Simulation summary

With r²SCAN+D3(BJ), we obtain for trigonal PtSn₃S₆Se₂ (P3m1, #156) (+1.2% uniaxial deformation along [112̄0]) a mean transverse strain of -0.362 %.
Calculations on rhombohedral ordered Sn₀.₄Si₀.₄Ge₀.₂ (R3m, #160) (-0.8% uniaxial deformation along [0001]) with DFT (r2SCAN) yield a mean transverse strain of 0.146 %.